Co2Pd in Immm, biaxially strained by +3% in the (001) plane | SevenNet-0 (machine-learned potential) (remark: doubtful: it relaxed to a cell whose proportions differ from the given one's by over 8%) | energy relative to the unstrained structure 16.57 meV atom⁻¹ | mean biaxial stress (tension positive) 6.775 GPa
tin dioxide in I4/m, uniaxial strain ∥ [001]: +1.6% | PET-OMat-S (machine-learned potential) | energy relative to the unstrained structure 2.689 meV atom⁻¹ | applied uniaxial stress (σ > 0 for tension) 3.389 GPa